Simulation summary

H4FeO2Br2 (space group C2/m) / PBEsol / net magnetization: 0.44 Bohr magnetons per atom
Cu4In3AuSn4 (space group I-42m) / PBEsol / theoretical electronic band gap: 0.00 eV
Ta-W compound TaW5 (space group Cmmm), -2.4% axial strain in the [001] direction / SevenNet-l3i5 (machine-learned potential) / lowest zone-center optical phonon frequency (negative if imaginary): 111.9 cm-1
Nb-V-Mo compound NbVMo2 (space group F-43m) / LDA / D(E) averaged from about 0.2 eV below to about 0.2 eV above E_F: 0.686 states/eV per atom / Fermi velocity averaged over the Fermi surface: 6.723 10⁵ m/s
calcium tantalum nitride (Ca2TaN3) (space group C2/c) / GW (G0W0 from HSE06) / theoretical electronic band gap: 2.73 eV
calcium zinc silicide (CaZnSi) (space group P6_3/mmc) / r2SCAN / lowest zone-center optical phonon frequency (negative if imaginary): 96.40 cm-1
Hf-Zr-Pt compound HfZr3Pt2 (space group P4mm) / PBEsol / formation energy per atom: -0.74 eV/atom
TiTaWRu3 (space group P3m1) / SOGGA / D(E) averaged from about 0.2 eV below to about 0.2 eV above E_F: 1.213 states/eV per atom
Nb-Cd-Ag compound NbCd2Ag (space group P4/mmm) / r2SCAN+SOC / V/N: 18.6 Å³/atom
MnCo (space group Pm-3m), +3.6% biaxial strain in the (110) plane / HSE06 (remark: doubtful) / V/N: 14.4 Å³/atom
Rb4Ta3NbO12 (space group Im-3m), on the lattice of K4Ta3NbO12 / HSE06 / theoretical electronic band gap: 3.31 eV
Zn2Si (space group R-3m) / r2SCAN+rVV10 / D(E) averaged from about 0.2 eV below to about 0.2 eV above E_F: 0.290 states/eV per atom
cadmium silver aluminum telluride (Cd2AgAlTe4) (space group I-42m) / r2SCANh / theoretical electronic band gap: 1.87 eV
B1 CdO / LDA / D(E) averaged from about 0.4 eV below to about 0.4 eV above E_F: 0.309 states/eV per atom
Ti3TaIn2 (space group P4/mmm), at 2.5 GPa / LAK / D(E) averaged from about 0.2 eV below to about 0.2 eV above E_F: 0.585 states/eV per atom
CsCd4P2As (space group P4/mmm) / HSE06 / V/N: 27.3 Å³/atom